compound & system & functional & remark & shortest bond length O-Zr [Å] & longest bond length O-Zr [Å] & bond length O-B (to the adsorbate) [Å] \\
\hline
hydroxylated (-111) face of monoclinic-phase ZrO2 bearing 4.5 bridging OH groups per square nanometer & surface O atom (bonded to 3 Zr, and to B of the adsorbate; 1.0 Å below the adsorbate-free surface's top heavy atom) beside the adsorbed product of the step O-H* + BCl3 → O-BCl2* + HCl, adsorption density 0.75 nm⁻² & r²SCAN+rVV10 & the product may have lower forms & 2.26 & 2.37 & 1.44 \\